LAK on r2SCAN geometries predicts that an In atom (neighbours O at 2.05, 2.11, 2.18, 2.20, 2.26 and 2.58 Å; nearest metal Ga at 3.11 Å; 2.55 Å from the defect) at interstitial H (charge +1; as a hydroxyl; nearest metals In at 2.5 Å, In at 2.6 Å, Ga at 2.6 Å, In at 3.0 Å and In at 3.3 Å) in amorphous In-Ga-O with In:Ga = 2:1 (remark: such values missed their lab check, which had only other elements; a learned potential made the glass) has a ¹¹⁵In quadrupole coupling C_Q (eQV_zz/h) of 125 MHz and a quadrupole asymmetry parameter η of 0.57.